{"compound": "superlattice of alternating (110) layers of perovskite BaTiO3 and BaZrO3", "system": "3 and 1 cation planes in turn, stress-free, space group Pmm2", "method": "r2SCAN+rVV10", "remark": "not checked against measurements", "ECoN(Ti)": 5.1, "largest deviation of Ti from its ideal lattice site [Å]": 0.21, "average bond length dav of Zr [Å]": 2.089, "shortest bond distance involving zirconium [Å]": 2.059, "ECoN(Zr)": 6, "largest deviation of Zr from its ideal lattice site [Å]": 0.06}